Simulation summary

r²SCAN+U predicts that AcCaMo2O8 in I-4 has a mean electron mass of 2.50 m_e.

r2SCAN predicts that Be2MgRb2Se4 in C2/m has a mean electron mass of 0.46 m_e.

r²SCAN+U+rVV10 predicts that MnHCO3 in P21/c has a mean electron mass of 6.70 m_e.

r2SCAN predicts that BrCsF2 in R-3m has a mean electron mass of 1.40 m_e.